First-principles data

We ran PBE+D3(BJ) on SiCO4 (Cmmm, orthorhombic) and found that its formation energy per atom is -0.92 eV per atom.
When AlB2-type tantalum diboride (under biaxial strain of +1.5% in the (0001) plane, other dimensions fixed) is calculated with PBE (remark: without LO-TO splitting), the highest phonon wavenumber at q = 0 (without LO–TO splitting) is 738 cm^-1.